Simulation summary

[r2SCAN-L] trigonal SrMnCr2O8 [P-3], Mo substituting for Cr (Mo(Cr)), 1 in 6 (remark: not the ground state): calculated widest gap near the Fermi level = 0.895 eV, calculated gap between filled and empty levels = 0.895 eV